Computed values

With MACE-MPA-0 (machine-learned potential), we obtain for the (001) face of Fe2RhCo intermetallic in Cmcm (8.3 Å film) a surface energy of 2.09 J/m2.
With DFT-PBEsol, we obtain for the (11-20) surface of InAlN2 in P3m1 (6.6 Å film) a surface energy of 1.52 J/m2.